First-principles data

According to r2SCAN, LaRhPdAs2 (lanthanum rhodium palladium arsenide) [P4/nmm, tetragonal] has a mean Bader basin volume (La) of 21.1 Å³, a mean Bader basin volume (Rh) of 18.2 Å³, a mean Bader basin volume (Pd) of 18.8 Å³ and a mean Bader basin volume (As) of 18.7 Å³. At the r2SCAN level, NaLiMgSe2 [P3m1] shows a mean Bader basin volume (Na) of 9.9 Å³, a mean Bader basin volume (Li) of 3.7 Å³, a mean Bader basin volume (Mg) of 6.7 Å³ and a mean Bader basin volume (Se) of 45.6 Å³. At the r2SCAN level, Ca2BeP2 [Cmc21] shows an energy of formation of -1.12 eV/atom. According to r2SCAN, intermetallic NiIr2Zn4 [I4/mmm, tetragonal] has a mean Bader basin volume (Ni) of 12.9 Å³, a mean Bader basin volume (Ir) of 19.7 Å³ and a mean Bader basin volume (Zn) of 12.1 Å³. According to r2SCAN, RuBiSb (ruthenium bismuth antimonide) [P2_1/c, monoclinic] has a gap slope with pressure of 0.9 meV/GPa, a calculated gap slope with log volume of -0.10 eV, a calculated least direct gap slope with log volume of -0.48 eV and a hydrostatic bulk modulus of 111 GPa. According to r2SCAN, intermetallic CaPdAl5 [P4/mmm, tetragonal] has a shear modulus of 60.2 GPa, a Young's modulus of 145 GPa, a Poisson ratio of 0.21, a density of 3.64 g/cm³, a hydrostatic bulk modulus of 82.9 GPa and a universal anisotropy index of 0.19. According to r2SCAN, intermetallic Y2Pd3Au3 [R32, rhombohedral] has an interband ε2 (3 eV) of 12 and an interband ε2 (5 eV) of 8.7. At the r2SCAN level, Na3Ca2TaS6 (sodium calcium tantalum sulfide) [C2/m, monoclinic] shows a calculated least direct gap with spin-orbit coupling of 1.93 eV. According to r2SCAN, Cs2HgF6 [P63mc] has an energy of formation of -2.02 eV/atom. According to r²SCAN+rVV10, the 121Sb Mössbauer spectrum of SrAgSb [P63/mmc] has an isomer shift against InSb (Sb) of 1.71 mm/s, a quadrupole coupling (Sb) of 5.50 mm/s, a field gradient Vzz (Sb) of -12.6 ×10²¹ V/m² and a field gradient's asymmetry (Sb) of 0.00. According to r2SCAN, Ti2PdPtCu2Al2 [P-4m2] has a permittivity at 633 nm (ε1) of 1.4 and a permittivity at 633 nm (ε2) of 18. At the r2SCAN level, Zr3Ti3NiAs2 (zirconium titanium nickel arsenide) [P-62m, hexagonal] shows a bulk modulus of 140 GPa. At the r2SCAN level, CsTl2F7 (cesium thallium fluoride) [Cmmm, orthorhombic] shows an elastic constant (C44) of 20.8 GPa, an elastic constant (C55) of 12.2 GPa and an elastic constant (C66) of 19.5 GPa. According to r2SCAN, intermetallic Y2ScSn2 [P4/mbm, tetragonal] has a magnetisation of 0.030 T and a spin polarisation at Fermi level of -9 %. At the HSE06 level, Ca2WO5 (calcium tungsten oxide) [Pnma, orthorhombic] shows a calculated band gap of 4.15 eV. According to r2SCAN, intermetallic SrPtIn [P2_1/m, monoclinic] has a states at the Fermi level of 0.54 per eV per atom.